First-principles data

[PBE] MgAl(112̄0) slab in R3̄m, 9.2 Å thick layer: surface energy = 0.7 J m⁻²
[PBE+D3(BJ)] W2MoS6 in P1, V substituting for Mo, 1 in 4: lattice parameter a = 3.161 Å, b-axis length = 6.209 Å, unit-cell parameter c = 8.368 Å, average bond length at the dopant site (6 nearest neighbors) = 2.349 Å, volume change per atom = -1.230 %
[PBEsol] La₄N₃H₃(100) slab in P2/m, 18.0 Å thick layer: ionisation energy = 3.8 eV
[PBE] Fe₂Co₅(100) slab in C2/m, 4.1 Å thick layer (remark: doubtful: it includes the strain energy of another functional's geometry): surface energy = 2.3 J m⁻²
[PBEsol] Na₃Cu₂F₅(110) slab in I4/mmm, 9.5 Å thick layer: surface energy = 0.1 J m⁻²
[PBE+D3(BJ)] Al₅P₄As(100) slab in I4̄, 4.4 Å thick layer (remark: doubtful: it includes the strain energy of another functional's geometry): surface energy = 1.4 J m⁻²
[PW91] InAlP₂ in P3m1: theoretical largest energy gap near the Fermi level = 1.484 eV, theoretical E_LUMO − E_HOMO = 1.484 eV [expt.: Al0.5In0.5P (alloy, F-43m): smallest direct gap = 2.61 eV (film, 6e+17 carriers per cm³, p-type cladding layer in laser structure, photoreflectance)]
[LDA] SnGeSi in P3m1, substitutional Al on the Ge site (next to 3 Ge and 1 Sn), 1/8 substitution (remark: doubtful: it includes the strain energy of another functional's geometry): substitution energy E_sub = 0.2 eV